Computed values

According to r2SCAN+rVV10, a free-standing (011)-oriented film of polar orthorhombic HfO2 (Pmn21, 4 cation layers thick) (indexed using lattice constants 3.4 × 5.1 × 3.8 Å, uncoated, each face named for its polarity prior to relaxation) (remark: not checked against measurements; the film left that phase as it relaxed, and what it became depends on the search) has a CN_eff (cation layer 1 from the polarization's positive face) of 5.8, a CN_eff (cation layer 2 from the polarization's positive face) of 6.7, a CN_eff (cation layer 3 from the polarization's positive face) of 6.7 and a CN_eff (cation layer 4 from the polarization's positive face) of 5.8. According to r2SCAN+rVV10, a free-standing (001) film of 6 cation layers cut from tetragonal (P42/nmc) Hf0.5Zr0.5O2 (indexed on a 3.6 × 3.6 × 5.2 Å cell, Hf and Zr in alternate planes, at -3% biaxial strain, bare) (remark: not checked against measurements) has a layer-resolved ECoN averaged over both slab faces, cation layer 1 from the surface of 4.7, a layer-resolved ECoN averaged over both slab faces, cation layer 2 from the surface of 5.9 and a layer-resolved ECoN averaged over both slab faces, cation layer 3 from the surface of 6.3.